First-principles data

We ran SevenNet-l3i5 (machine-learned potential) on NbVN<sub>2</sub> (Pmm2, no. 25) (biaxially strained by +0.8% in the (001) plane) and found that its lowest zone-center optical phonon frequency (negative if imaginary) is -108.5 cm⁻¹.

We ran GGA-PBE on a 2D slab of WS<sub>2</sub> (biaxial strain ε<sub>∥</sub> = +3%) and found that its theoretical E<sub>g</sub> is 0.00 eV.

We ran PBE+D3(BJ) on SbTe (P-3m1, no. 164) and found that its VRH shear modulus G is 28.86 GPa, its Young's modulus E in the Hill approximation is 71.12 GPa, its single-crystal elastic constant C11 is 86.74 GPa, its single-crystal elastic constant C12 is 21.05 GPa, its single-crystal elastic constant C13 is 31.40 GPa and its single-crystal elastic constant C33 is 59.74 GPa.

When LaBiGa<sub>2</sub>O<sub>6</sub> (P-3m1, no. 164) is calculated with GGA-PBE, the hole eff. mass (directional harmonic avg.) is 2.333 m0.

We ran PET-OMat-S (machine-learned potential) on trigonal SSeTeZn₃ (No. 156) (+1.5% biaxial strain in the (0001) plane, other dimensions held) and found that its strain energy is 4.097 meV per atom and its average in-plane stress (tensile positive) is 1.730 GPa.

We ran MACE-MPA-0 (machine-learned potential) on Li2AuNbO4 (P-6m2) and found that its V/N is 14.5 A^3/atom.

When a sheet of CrPS4 (-0.5% biaxial strain in its plane) is calculated with PET-OMat-S (machine-learned potential), the strain energy is 0.348 meV per atom and the average in-plane stress (tensile positive) is -0.338 N/m.

When BaPbNb<sub>2</sub>O<sub>6</sub> (P4mm, no. 99) (biaxially strained by -1% in the (001) plane) is calculated with GGA-PBEsol (remark: doubtful), the strain energy is 3.786 meV per atom.

We ran PBEsol0 on AlGaP<sub>2</sub>O<sub>8</sub> (C2, no. 5) and found that its theoretical smallest direct gap is 7.604 eV.

When beta-quartz SiO<sub>2</sub> (at a pressure of 6 GPa) is calculated with BKS (force field), the relative enthalpy ΔH vs. the I4/mmm polymorph is -236.1 meV per atom.

When TeSe<sub>11</sub> (C2, no. 5) (biaxially strained by -1.2% in the (001) plane) is calculated with PBE+D3(BJ), the strain energy is 0.854 meV per atom and the average in-plane stress (tensile positive) is -0.412 GPa.

We ran r2SCAN+rVV10 on fcc Ta (remark: doubtful: the cell is unstable against strain in DFT) and found that its single-crystal elastic constant C11 is 132.8 GPa, its single-crystal elastic constant C12 is 236.9 GPa and its single-crystal elastic constant C44 is 83.30 GPa.

When ordered In<sub>0.5</sub>Al<sub>0.5</sub>P (P-4m2, no. 115) (-1% strain applied along the [110] axis) is calculated with GGA-PBE, the strain energy is 0.543 meV per atom and the axial stress under uniaxial loading (tensile positive) is -0.685 GPa.

We ran PET-OMat-S (machine-learned potential) on RuNi3Si8 (Cmmm) and found that its VRH shear modulus G is 39.06 GPa and its Young's modulus E in the Hill approximation is 108.3 GPa.

Experimentally, unstrained HfO2 (phase not stated) has a smallest direct gap of 5.9 eV. We ran HSE06@PBE on HfO<sub>2</sub> (Pca2<sub>1</sub>, no. 29) (under uniaxial strain of +1.6% in the [010] direction, other dimensions fixed) and found that its theoretical smallest direct gap is 6.605 eV.

When ScInAlN<sub>3</sub> (Imm2, no. 44) (+0.8% strain applied along the [001] axis) is calculated with GGA-PBEsol, the m<sub>e</sub>* is 0.52 m0.

We ran PW91 on AuIn3 (C2/m) (-2.25% biaxial strain in the (001) plane) and found that its V/N is 25.0 A^3/atom.

We ran GGA-PBE on Be<sub>4</sub>Zn<sub>4</sub>S<sub>7</sub>Se (P3m1, no. 156) and found that its D<sub>calc</sub> is 3.525 g/cm3, its average nearest-neighbor distance ⟨d<sub>NN</sub>⟩ is 2.201 Å, its a is 3.666 Å, its cell parameter along the c axis is 24.32 Å and its mean distance d<sub>avg</sub> of the 4 nearest atoms from the Be site is 2.189 Å.

We ran GGA-PBEsol on Ge3SSe2 (P-3m1) and found that its bulk elastic modulus is 68 GPa.

We ran optB88-vdW on GaAlAsSb (P3m1, no. 156) (biaxially strained by -1% in the (0001) plane) and found that its V/N is 26.5 A^3/atom.

We ran DFT-LDA on ordered CdTe<sub>0.5</sub>Se<sub>0.5</sub> (P4mm, no. 99) (remark: doubtful) and found that its density of electronic states g(E) within roughly 0.4 eV on either side of the Fermi level is 0.301 states/eV per atom.

When Sc<sub>2</sub>In<sub>2</sub>GaN<sub>5</sub> (R3m, no. 160) (biaxially strained by -1% in the (0001) plane) is calculated with GGA-PBEsol, the hole eff. mass (directional harmonic avg.) is 0.449 m0, the strain energy is 3.358 meV per atom and the average in-plane stress (tensile positive) is -4.706 GPa.

When Ti4CrFe2Co (R3m) is calculated with GGA-PBE, the heat of formation is -0.31 eV per atom.

When a 2D slab of ordered Zn<sub>0.5</sub>Cd<sub>0.5</sub>Cl<sub>2</sub> is calculated with r²SCAN, the CBM depth below vacuum is 3.26 eV.